First-principles data

| Compound | Space group | Method | Result | experimental value |
|---|---|---|---|---|
| MnO<sub>2</sub> | P6<sub>3</sub>mc | r2SCAN+U+rVV10 | conduction-band density-of-states effective mass 2.0 m0; 300 K effective density of conduction-band states N<sub>C</sub> 7.1e+19 cm⁻³; E(next same-spin CB) − E(lowest CB) 0.37 eV; separation between E<sub>c</sub>↑ and E<sub>c</sub>↓ 0.63 eV; hole effective mass m<sub>p</sub>* 4.7 m0; hole DOS effective mass 13 m0 | - |
| MgMo<sub>2</sub>Ir<sub>3</sub> | P4/mmm | DFT-r2SCAN | plasma frequency 6.32 eV; RMS Fermi velocity 6.15 ×10⁵ m/s; ρλ 8.15 ×10⁻¹⁶ Ω m²; minimum plasma frequency 5.42 eV; plasma frequency along the direction where it is highest 6.73 eV; ρλ product along the best axis 7.41 ×10⁻¹⁶ Ω m² | - |
| Ba<sub>2</sub>Cu<sub>3</sub>F<sub>10</sub> | C2/m | r2SCAN+U | first-neighbor distance r(Cu–F) 1.84 angstrom; first-neighbor distance r(Ba–F) 2.59 angstrom | - |
| CeCuGeH | P-3m1 | DFT-r2SCAN | E<sub>f</sub> -0.63 eV per atom | - |
| Tl<sub>2</sub>AgVSe<sub>4</sub> | Fddd | r2SCAN+rVV10 | V NQCC (absolute value) 3.18 MHz; highest zero-field quadrupole resonance frequency of the V nuclei 0.673 MHz; electric field gradient V<sub>zz</sub> at Se 9.79 ×10²¹ V/m²; η<sub>Q</sub>(Se) 0.09 | - |
| Sc<sub>5</sub>Mg<sub>2</sub>Ag<sub>2</sub>Zn | P4/mbm | DFT-r2SCAN | unscreened free-carrier plasma energy ħω_p 2.79 eV; lowest principal unscreened plasma frequency 2.43 eV; lowest plasmon energy 11.85 eV; plasmonic quality factor −ε<sub>1</sub>/ε<sub>2</sub> at 633 nm 0.31; solar absorptance at zero transmittance 40 %; visible light transmission (VLT) through a 10 nm film 31 % | - |
| CaBiOsO<sub>6</sub> | P-31c | DFT-r2SCAN | plasma frequency 1.34 eV; RMS Fermi velocity 1.56 ×10⁵ m/s; ρλ 47.5 ×10⁻¹⁶ Ω m²; minimum plasma frequency 0.73 eV; plasma frequency along the direction where it is highest 1.56 eV; ρλ product along the best axis 36.9 ×10⁻¹⁶ Ω m² | - |
| C<sub>14</sub>H<sub>15</sub>BrN<sub>2</sub>O | P-1 | r2SCAN+rVV10 shifted to the HSE06 gap | RI (long-wavelength limit) 1.79; high-frequency relative permittivity 3.21; n(589 nm) 1.84; static electronic birefringence 0.345; Δn(589 nm) 0.403; constringence 20 | - |
| CsScP<sub>2</sub>Se<sub>3</sub>S<sub>4</sub> | C2 | r2SCAN+rVV10 | electric field gradient V<sub>zz</sub> at Cs 4.21 ×10²¹ V/m²; η<sub>Q</sub>(Cs) 0.73; Cs NQCC (absolute value) 0.349 MHz; highest zero-field quadrupole resonance frequency of the Cs nuclei 0.071 MHz; electric field gradient V<sub>zz</sub> at Sc 0.79 ×10²¹ V/m²; η<sub>Q</sub>(Sc) 0.73 | - |
| Ni<sub>5</sub>Si<sub>2</sub> | Cccm | DFT-r2SCAN | shear modulus 62.3 GPa; Young's modulus E 171 GPa; Poisson ratio 0.37; density 7.66 g cm⁻³; bulk modulus (K) 220 GPa; elastic anisotropy index Aᵁ 1.4 | Ni5Si2 (hexagonal, P321): density 7.58 g/cm³ |
| Ba<sub>3</sub>Y<sub>2</sub>UO<sub>9</sub> | P-3m1 | DFT-HSE06 | calculated energy band gap 3.65 eV | - |
| CuAu6Zn2 | P42/mnm | DFT-r2SCAN | optical reflectivity R at 450 nm 52 %; optical reflectivity R at 550 nm 70 %; optical reflectivity R at 633 nm 87 %; optical reflectivity R at 650 nm 88 % | - |